[r2SCAN+rVV10] t-ZrO2 (112) slab in vacuum (P42/nmc, 8 cation layers), indexed on a 3.6 × 3.6 × 5.2 Å cell, with 1 HCl taken up on each face per 37 Å² cell (remark: not checked against measurements; it may have no barrier to the lower form; sensitive to the arrangement of H; only metastable): average bond length in cation layer 7 from the surface with the higher vacuum level = 2.116 Å, average bond length in cation layer 8 from the surface with the higher vacuum level = 2.129 Å
[r2SCAN+rVV10] unsupported (110) nanosheet comprising 16 cationic layers of orthorhombic Pca21-HfO2, polar axis c, bare (remark: not checked against measurements): average bond length in cation layer 7 from the surface (averaged over both surfaces) = 2.130 Å, average bond length in cation layer 8 from the surface (averaged over both surfaces) = 2.130 Å
[r2SCAN+rVV10] 10-cation-layer free-standing (11-20) slab of hexagonal wurtzite ZnO (P63mc), with 2 H2O taken up on each face per 29 Å² cell (remark: not checked against measurements; sensitive to the arrangement of H): average bond length in cation layer 7 from the surface with the higher vacuum level = 1.969 Å, average bond length in cation layer 8 from the surface with the higher vacuum level = 1.969 Å, average bond length in cation layer 9 from the surface with the higher vacuum level = 1.972 Å, average bond length in cation layer 10 from the surface with the higher vacuum level = 1.975 Å
[r2SCAN+rVV10] a free-standing (011) film of 8 cation layers cut from polar orthorhombic (Pca21) Hf0.5Zr0.5O2, polar axis c, Hf and Zr in alternate planes, with 2 H2O taken up on each face and 1 × (H⁺ taken off on the positive face and H⁺ added on the negative face) per 37 Å² cell (remark: not checked against measurements): average bond length in cation layer 7 from the positive polar surface = 2.135 Å, average bond length in cation layer 8 from the positive polar surface = 2.113 Å
[r2SCAN+rVV10] a free-standing (010) film of 10 cation layers cut from β (C2/m) Ga2O3, indexed on a 12.2 × 3.0 × 5.8 Å cell, with 2 × (O replaced by 2 F) on each face per 69 Å² cell (remark: not checked against measurements): average bond length in cation layer 7 from the surface with the higher vacuum level = 1.929 Å, average bond length in cation layer 8 from the surface with the higher vacuum level = 1.925 Å, average bond length in cation layer 9 from the surface with the higher vacuum level = 1.935 Å, average bond length in cation layer 10 from the surface with the higher vacuum level = 1.892 Å
[r2SCAN+rVV10] self-standing CeO2(110) film of 8 cationic layers derived from the bulk Fm-3m fluorite structure, with 2 HF taken up on each face per 42 Å² cell (remark: not checked against measurements; sensitive to the arrangement of H): average bond length in cation layer 7 from the surface with the higher vacuum level = 2.342 Å, average bond length in cation layer 8 from the surface with the higher vacuum level = 2.288 Å
[r2SCAN+rVV10] 10-cation-layer free-standing (0001) slab of hexagonal wurtzite AlN (P63mc), 2×2 cell, with 3 × (OH⁻ added on the positive face and H⁺ added on the negative face) per 33 Å² cell (remark: not checked against measurements): average bond length in cation layer 7 from the positive polar surface = 1.890 Å, average bond length in cation layer 8 from the positive polar surface = 1.890 Å, average bond length in cation layer 9 from the positive polar surface = 1.890 Å, average bond length in cation layer 10 from the positive polar surface = 1.876 Å
[r2SCAN+rVV10] 7-cation-layer free-standing (0001) slab of hexagonal wurtzite GaN (P63mc), bare (remark: not checked against measurements): average bond length in cation layer 7 from the positive polar surface = 1.895 Å
[r2SCAN+rVV10] a free-standing (100) film of 8 cation layers cut from rock salt (Fm-3m) MgO, 2×2 cell, with 4 HF taken up on each face per 35 Å² cell (remark: not checked against measurements; it may have no barrier to the lower form; sensitive to the arrangement of H; only metastable): average bond length in cation layer 7 from the surface with the higher vacuum level = 2.088 Å, average bond length in cation layer 8 from the surface with the higher vacuum level = 2.040 Å